Computed values

| Compound | Space group | Method | Pressure coefficient of the band gap dE_g/dP [meV/GPa] | Computed volume deformation potential of the band gap aV [eV] | Computed rate of change of the minimum vertical gap with the natural logarithm of volume [eV] | Bulk modulus under hydrostatic loading [GPa] |
|---|---|---|---|---|---|---|
| Ba2Mg(PO4)2 | P21/c | r2SCAN meta-GGA | 60.8 | -4.56 | -4.62 | 75.1 |
| MgCdTe2 | P-4m2 | r2SCAN+rVV10 | 89.0 | -3.60 | -3.60 | 40.5 |
| C9H8N4 | P42/n | r2SCAN+rVV10 | -223 | 2.42 | 2.42 | 10.8 |
| SrLaInO4 | Pca21 | r2SCAN meta-GGA | 41.2 | -4.86 | -4.86 | 118 |